Calculated properties

Q: What does DFT (PBEsol) give for the (0 0 1) facet of MgRh2Si (space group Cmcm) (14.0 Å thick film)?
A: The work function Φ is 4.16 eV.